Q: What does PBE+D3(BJ) give for ZrPtS₄ (space group P2/m) ((100) in-plane biaxial strain of +0.8%) (remark: without LO-TO splitting)?
A: The top zone-centre optical mode is 338 cm-1.

Task: estimate the PET-OMAD-S+D3(BJ) (machine-learned potential) result for CdHgSSe (space group P3m1) (remark: without LO-TO splitting).
Answer: top zone-centre optical mode 271 cm-1